The Cl<sub>C</sub>–O<sub>i</sub> center in 4H-SiC in P6<sub>3</sub>mc (4H polytype, charge +3, C1 symmetry, atom: the defect's O, with 1 C and 1 Si as neighbours) was studied in r2SCAN (remark: the structure may be metastable in r2SCAN), where its on-site force constant (stiffest axis, with all other atoms held) equals 54.7 eV/Å², its on-site force constant (middle axis, with all other atoms held) equals 15.7 eV/Å² and its on-site force constant (softest axis, with all other atoms held) equals 3.84 eV/Å². Within r²SCAN+rVV10//rev-vdW-DF2, the reaction CH3CO* → CH3C* + O* on Cu(111) (remark: not checked against measurements) is found to have a reaction energy (each species adsorbed separately) of 0.71 eV. An inhibitor layer of 1-hexyne (bound by BuCCH → C6H9* + ½ H2) on clean Ru(0001) (1.57 nm² supercell) was studied in RPBE//r²SCAN+rVV10 (remark: r2SCAN+rVV10 missed its lab check on layers' densities and losses), where its reaction energy per added molecule (from 4.4 to 5.1 per nm²) equals 0.24 eV, its reaction energy per added molecule (from 5.1 to 5.7 per nm²) equals 0.29 eV, its reaction energy per added molecule (from 5.7 to 6.3 per nm²) equals 1.18 eV and its reaction energy per added molecule (from 6.3 to 7 per nm²) equals 5.13 eV. fluorite AuAl2(110) with a flat, clean surface (primitive surface cell) was studied in LAK + Boltzmann transport (remark: the same calculation in r2SCAN missed its lab check on pure metals; the bare face reconstructs in a wider cell), where its diffuseness 1 - p of electron scattering (share of drift momentum lost, 0 if specular) equals 0.228, its added resistivity times thickness per surface of a thick film (averaged over current directions) equals 4.05 μΩ cm nm, its added resistivity times thickness per surface of a thick film (current along [1-10]) equals 2.76 μΩ cm nm, its added resistivity times thickness per surface of a thick film (current along [001]) equals 5.34 μΩ cm nm, its diffuseness 1 - p of electron scattering (share of drift momentum lost, 0 if specular) (before relaxation) equals 0.213 and its added resistivity times thickness per surface of a thick film (if it were fully diffuse) equals 17.77 μΩ cm nm. Within HSE06 on r²SCAN geometries, a Zn atom (neighbours O at 1.93, 1.96 and 2.11 Å; H at 1.71 Å; nearest metal Zn at 2.84 Å; 1.71 Å from the defect) at an O vacancy holding one H (charge +1; as H on metal; the missing O was bonded to 4 Zn; nearest metals Zn at 1.8 Å, Zn at 2.0 Å, Zn at 2.5 Å, Zn at 3.0 Å and Ga at 3.0 Å) in amorphous oxide of Ga and Zn in the atomic ratio 1:2 (remark: such values missed their lab check; a learned potential made the glass; the sign means little, as η is near 1) is found to have a quadrupole coupling C_Q of ⁶⁷Zn of 20.5 MHz and a field-gradient asymmetry η of 0.90. A W atom (in F4HW; bonded to H and 4 F, and to 2 O of the surface) of the adsorbed product of the step O-WF5* + Si2H6 → O-WHF4* + SiH2(SiH3)F (earlier: WF6 binds at O-H and loses F as HF) on (101) face of alpha-cristobalite SiO<sub>2</sub> carrying 4.9 hydroxyls per square nanometre as single silanols (coverage 0.61 × 10¹⁴ cm⁻²) was studied in PBEsol ΔSCF on r²SCAN+rVV10 geometries (remark: its lab check passed, but had no case like this; its calibration, in a metal, may not carry over; the product may have lower forms; less sure, as electrons probably drifted into a level that the hole pulls down; functionals disagree widely; less sure for a transition metal in a compound), where its core-level W 4f7/2 binding energy (from the vacuum level of the adsorbate-free surface, calibrated to one measured line) equals 42.10 eV. The band of the rock of CH3 bonded to C (mixed with the C-C stretch of CH3 bonded to C; rock of CH3 bonded to N; the 2nd highest in wavenumber of 4 such; 5 modes per cell) at the reacting site after the step Hf(NEtMe)4 → Hf(NEtMe)3* + NEtMe* on clean Si(100)-p(2×2) with buckled dimers (cell area 1.2 nm²) was studied in rev-vdW-DF2 (remark: the product may have lower forms), where its harmonic wavenumber (intensity-weighted mean) equals 1060 cm-1. An O atom (bonded to 1 In, 1 Ga and 2 Zn; 3.29 Å from the defect) at an O vacancy (charge 0; the missing O was bonded to 3 In and 1 Zn; nearest metals Zn at 1.8 Å, In at 2.1 Å, In at 2.6 Å, In at 2.7 Å and Ga at 3.1 Å) in In-Ga-Zn oxide (amorphous, 4:2:3 metal atomic ratio) was studied in r2SCAN (remark: not checked against measurements; a learned potential made the glass; with the core hole its sign may differ), where its initial-state O 1s binding-energy shift (relative to its element's mean in the defect-free film) equals 0.08 eV and its initial-state O 1s binding-energy shift (relative to the same atom without the defect) equals 0.01 eV. Within rev-vdW-DF2, Cu(CH3C(O)CHC(CH2)O)(acac) adsorbed on Al-terminated θ-CuAl2(001) (acac: acetylacetonate) (remark: this method missed its lab check; the surface itself rearranges; a bond is so stretched that an adsorbate may be little more than its pieces) is found to have a formation energy (against Cu(s), CH4(g), H2O(g) and H2(g)) of 6.80 eV. H adlayer on the Si-terminated t-WSi<sub>2</sub>(112) surface (surface cell area 1.24 nm²) was studied in rev-vdW-DF2 (remark: not checked against measurements), where its mean formation energy per adsorbate (0.8 per nm², against H2(g)) equals -0.57 eV, its mean formation energy per adsorbate (2.4 per nm², against H2(g)) equals -0.54 eV, its mean formation energy per adsorbate (4.8 per nm², against H2(g)) equals -0.46 eV, its mean formation energy per adsorbate (7.2 per nm², against H2(g)) equals -0.42 eV, its mean formation energy per adsorbate (9.6 per nm², against H2(g)) equals -0.41 eV and its mean formation energy per adsorbate (12.1 per nm², against H2(g)) equals -0.28 eV. One NO molecule in hydrogenated amorphous silicon carbonitride (SiCN:H) with 39% H (modelled as Si36N22C28H54) (at one cell's bottleneck, in a ring of 12 Si, 5 C and 7 N atoms, centred 1.37 Å from the nearest atom of the undisturbed glass, closest contact O to H 2.02 Å, at the transition state) was studied in r²SCAN+rVV10 (remark: the glass is a bond-switching model; the search can miss sites where the gas takes an electron or reacts; the top is approximate, as no saddle converged), where its harmonic wavenumber of the guest with the glass held still (highest mode) equals 1910 cm-1, its harmonic wavenumber of the guest with the glass held still (2nd highest mode) equals 270 cm-1, its harmonic wavenumber of the guest with the glass held still (3rd highest mode) equals 240 cm-1, its harmonic wavenumber of the guest with the glass held still (4th highest mode) equals 220 cm-1 and its harmonic wavenumber of the guest with the glass held still (5th highest mode) equals 200 cm-1. Within rev-vdW-DF2//r²SCAN+rVV10, the reaction Zr* + F* + HNMe2(g) → Zr(NMe2)* + HF(g) at a top Zr atom (originally bonded to already come out onto the surface, 6.4 Å from its site, and has 6 F) on fluorinated m-ZrO<sub>2</sub>(-111), F areal density 18.0 × 10¹⁴ cm⁻² (with surface reconstruction, 1.33 nm² surface cell) (remark: not checked against measurements; includes a rearrangement of the surface; the surface has many rebuilt forms, and lower ones may exist; the surface is metastable, as it has a lower form) is found to have a reaction energy of the ligand's uptake of 0.82 eV. Within r²SCAN+rVV10, Ge dangling bond back-bonded to two Ge and one O near the GeO<sub>2</sub>/Ge(001) interface (0.9 Å into the Ge from interface 1, total charge 0, reaction: Ge-H + H2O → Ge-OH + H2) (remark: one path at one site in one model; an end point may not be fully relaxed; more than one step, with one saddle converged; not checked against measurements) is found to have an energy of the transition state relative to the neutral passivated site alone and H2O in the gas of 0.91 eV. the gas-phase reaction AsFBr2⁻ → AsBr2 + F⁻ was studied in ωB97M-V//ωB97X-D3(BJ) (remark: not checked against measurements), where its dissociation energy at 0 K equals 2.92 eV. Within LAK on r²SCAN geometries, an In atom (bonded to 5 O; 3.78 Å from the defect) at an O vacancy holding one H (charge -1; as H on metal; the missing O was bonded to 1 In, 1 Ga and 1 Zn; nearest metals In at 1.5 Å, Ga at 1.6 Å, Ga at 2.6 Å, Ga at 3.5 Å and Ga at 3.6 Å) in amorphous InGaZnO4 (remark: such values missed their lab check, which had only other elements; a learned potential made the glass; the structure isn't a minimum in HSE06; metals trap two of the electrons, and in HSE06 such forms are almost never as stable as charge +1) is found to have a quadrupole coupling C_Q of ¹¹⁵In of 245 MHz. Within r2SCAN, P21/c HfO<sub>2</sub> with 6.25% of the cations replaced by Al, charge-balanced by O vacancies at 1.56% site concentration (on a (001) polar-phase template at +1% epitaxial strain, in its own energetically favored orientation, one Hf<sub>30</sub>Al<sub>2</sub>O<sub>63</sub> quasirandom configuration) (remark: not checked against measurements) is found to have a shortest edge of the pseudocubic cell of 5.060 Å, a middle edge of the pseudocubic cell of 5.148 Å and a longest edge of the pseudocubic cell of 5.296 Å. Within r²SCAN+rVV10, wurtzite AlN with B on 8.33% of the cation sites and La on 8.33% of the cation sites (stress-free, one quasi-random Al40B4La4N48 cell, single domain) is found to have a clamped-ion piezoelectric constant e33 of -0.49 C/m², an internal-strain part of the piezoelectric constant e33 of 2.17 C/m² and a clamped-ion elastic constant C33 of 448 GPa. the gas-phase reaction ZnH(OH) → Zn + H2O was studied in CCSD(T)//PBE0-D3(BJ) (remark: not checked against measurements), where its activation enthalpy at 298 K (one step) equals 269.4 kJ/mol. Within HSE06 ΔSCF on r²SCAN+rVV10 geometries, a surface Al atom (bonded to 4 O, and to O of the adsorbate; 1.5 Å below the adsorbate-free surface's top heavy atom) beside reacted HCHO (turned into CH3O2 (with OH from the slab, on Al)) on amorphous Al2O3 with 7.2 OH per nm² (coverage 0.90 per nm²) (remark: one small patch, and a learned potential made the glass; the surface is metastable, as it has a lower form; other products may be lower) is found to have a core-level Al 2p3/2 binding-energy shift (relative to the substrate's own line) of 0.46 eV. The initial uptake of bis(cyclopentadienyl)ruthenium after the inhibitor butylphosphonic acid (100 Pa; a layer with a one-molecule gap in each cell wherever it stays, which leaves SiOCH with none) on bare Cu(111) surface versus a methylated amorphous SiO<sub>2</sub> surface used to model SiOCH, with 2.8 Si-CH<sub>3</sub> and 1.4 OH per nm² (precursor supplied at 10 Pa) was studied in transition-state theory on r²SCAN+rVV10 (no better than guessing on published processes) (remark: this method missed its lab check on sticking probabilities; first steps on ideal surfaces, not a film's selectivity; one patch of a glass that a learned potential made; the slab may have a lower form; this approach missed its lab check on selectivity; uptake on Cu(111) is rough; uptake on SiOCH may be too low), where its log10 of the uptake rate on Cu(111) over that on SiOCH (250 °C) equals -12.6 and its log10 of the uptake rate on Cu(111) over that on SiOCH (350 °C) equals -11.2. Within r²SCAN+rVV10, a free-standing (100) film of 6 cation layers cut from brookite (Pbca) TiO2 (indexed on a 9.2 × 5.4 × 5.1 Å cell, bare) (remark: not checked against measurements; the k-mesh can miss a band edge) is found to have an ionisation energy (mean of both faces) of 8.10 eV, an electron affinity (mean of both faces) of 5.38 eV and a calculated band gap (counting any surface states) of 2.72 eV. the Ni–W pair (neutral atoms, isolated) (lowest electronic state found, relative to the separated-atom limit) was studied in scalar-relativistic MP2 (remark: not checked against measurements), where its interaction energy (0.35 Å apart) equals 7394.2 eV and its interaction energy (0.8 Å apart) equals 395.7 eV. Within LAK on r²SCAN geometries, an O atom (bonded to 2 In and 1 Zn; to 2 In and 2 Zn without the defect; 3.78 Å from the defect) at interstitial H (charge +1; as a hydroxyl; nearest metals Zn at 2.5 Å, Zn at 2.5 Å, Zn at 2.5 Å, In at 2.6 Å and In at 2.7 Å) in In-Ga-Zn oxide (amorphous, 2:1:2 metal atomic ratio) (remark: such values missed their lab check; a learned potential made the glass; the structure isn't a minimum in HSE06) is found to have a quadrupole coupling C_Q of ¹⁷O of 2.01 MHz. S on O's site in tetragonal PbTiO3 in P4mm (on the 1b site with 1 Ti neighbours at a mean 1.76 Å) was studied in r²SCAN with HSE06 band edges (remark: an unsure finite-size correction; the host's gap is unsure), where its transition level above valence band (+6/0) equals 0.47 eV and its transition level below conduction band (+6/0) equals 2.58 eV.